Calculated properties

formula, space group, method, result
ScInWO6, P-31c, r2SCAN, electron eff. mass (ab plane) 1.2 m_e; electron effective mass along the c axis 1.3 m_e
Sr3MoN4, No. 31, r2SCAN, electron effective mass along b 1.2 m_e; me* along a 1.7 m_e; electron effective mass along the c axis 1.7 m_e
SnAs4Se7, P-3m1, r2SCAN+rVV10, electron eff. mass (ab plane) 0.16 m_e; electron effective mass along the c axis 1.7 m_e
Rb4CePm3S8, No. 166, r2SCAN+rVV10, electron eff. mass (ab plane) 0.61 m_e; electron effective mass along the c axis 0.75 m_e
Cs2In2Bi2O, C2/m, r2SCAN+rVV10, electron effective mass along b 0.12 m_e; electron effective mass at 15° from the a axis 0.57 m_e; electron m* at 15° relative to the a–b plane normal 1.1 m_e
Ba4SbSe2Br, I4/mmm, r2SCAN+rVV10, electron eff. mass (ab plane) 0.34 m_e; electron effective mass along the c axis 0.51 m_e
CuPS3, C2/m, r2SCAN, electron effective mass along b 0.69 m_e; electron effective mass at 11° from the normal to the bc plane 0.82 m_e; me* at 11° from c 2.0 m_e
Cr(PO4)F, No. 2, r2SCAN+U, electron effective mass at 12° from the b axis 0.63 m_e; electron effective mass at 20° from the a axis 1.6 m_e; electron m* at 11° relative to the a–b plane normal 4.7 m_e
ThPa2O7, R-3m, r2SCAN, electron eff. mass (ab plane) 5.3 m_e; electron effective mass along the c axis 40 m_e
MgScGaS4, No. 74, r2SCAN, me* along a 0.23 m_e; electron effective mass along the c axis 0.28 m_e; electron effective mass along b 0.35 m_e
Tl3Pm2HoSe6, C2/m, r2SCAN+rVV10, me* along a 0.51 m_e; electron effective mass along b 0.59 m_e; conduction-band effective mass normal to the (001) plane 5.3 m_e
KCdBe2F8, C2/m, r2SCAN, effective electron mass at 4° to the [101] direction 5.0 m_e
ErP5O14, C2/c, r2SCAN, me* at 3° from c 0.60 m_e; effective mass of electrons in the plane perpendicular to that direction 0.53 m_e
FrRb2At3, P-3m1, r2SCAN+rVV10, electron eff. mass (ab plane) 0.29 m_e; electron effective mass along the c axis 0.28 m_e
Ca4EuO(BO3)3, No. 8, r2SCAN, electron effective mass along the c axis 15 m_e
clinoatacamite Cu2(OH)3Cl, -, r2SCAN, electron effective mass at 22° from the normal to the bc plane 18 m_e; electron effective mass along b 28 m_e; effective electron mass at 2° to the [10−1] direction 33 m_e